MACE-MPA-0 (machine-learned potential) run on Ga4P2AsSb (space group R3m) finished: lowest optical phonon at the zone centre (negative if imaginary) = 43.84 cm⁻¹
DFT (PBEsol) run on B1 aluminum nitride, +2% biaxial strain parallel to (111), zero out-of-plane strain finished: lowest optical phonon at the zone centre (negative if imaginary) = 414.7 cm⁻¹, mean electronic relative permittivity = 5.299, long-wavelength refractive index (mean over directions) = 2.302, birefringence (extraordinary less ordinary index) = -0.027 [experimental value: unstrained AlN (P63mc): electronic permittivity = 4.6, refractive index = 2.15 (infrared)]
MACE-MPA-0 (machine-learned potential) run on wurtzite SiGe (space group P63mc) finished: lowest optical phonon at the zone centre (negative if imaginary) = 91.38 cm⁻¹
DFT (PBE) run on cubic SrNbO3 finished: lowest optical phonon at the zone centre (negative if imaginary) = 84.94 cm⁻¹
PBE+D3(BJ) run on 1T-platinum diselenide (space group P-3m1) finished: lowest optical phonon at the zone centre (negative if imaginary) = 158.6 cm⁻¹
r2SCAN meta-GGA run on AlCl3 (aluminum chloride), two-dimensional structure, biaxial in-plane strain ε = +1% finished: lowest optical phonon at the zone centre (negative if imaginary) = 114.0 cm⁻¹
MACE-MPA-0 (machine-learned potential) run on Na4MnN2S (space group P4/mmm) finished: lowest optical phonon at the zone centre (negative if imaginary) = 35.07 cm⁻¹
DFT (PBE) run on HfTiO4 (hafnium titanate) (space group F-43m) finished: lowest optical phonon at the zone centre (negative if imaginary) = 43.60 cm⁻¹, mean electronic relative permittivity = 2.697, long-wavelength refractive index (mean over directions) = 1.642, birefringence (extraordinary less ordinary index) = 0.000 [experimental value: HfTiO4 (orthorhombic, Pbcn): refractive index = 2.08 (film, at 550 nm, as deposited, XPS Hf:Ti 0.48:0.52)]
MACE-MPA-0 (machine-learned potential) run on Cs2FeCdGe6N6 (space group Fm-3m) finished: lowest optical phonon at the zone centre (negative if imaginary) = -131.1 cm⁻¹
DFT (PBE) run on rutile hafnium oxide, P = 3 GPa finished: lowest optical phonon at the zone centre (negative if imaginary) = 95.23 cm⁻¹, mean electronic relative permittivity = 4.644 [experimental value: HfO2 (phase not stated) at ambient pressure: electronic permittivity = 4 (refractive index squared)]
DFT (PBE) run on wurtzite aluminum phosphide (space group P63mc), ε_biax = +2% in the (0001) plane finished: lowest optical phonon at the zone centre (negative if imaginary) = 105.5 cm⁻¹
MACE-MPA-0 (machine-learned potential) run on Ge2PBr, two-dimensional structure, biaxial in-plane strain ε = +1% finished: lowest optical phonon at the zone centre (negative if imaginary) = -45.13 cm⁻¹